Calculated properties

r2SCAN predicts that Al2FeIr2MgTi2 (P-4m2, #115) has a bulk modulus of 163 GPa.